First-principles data

PtNi6AgAl8 (space group Cmmm) by GAM -> average DOS within approximately ±0.4 eV of the Fermi level 0.399 states/eV per atom
Nb2ZrHfN4 (space group P3m1), neutral antisite Nb on the Zr sublattice, 32 atoms/cell by BEEF-vdW -> average DOS within approximately ±0.4 eV of the Fermi level 0.289 states/eV per atom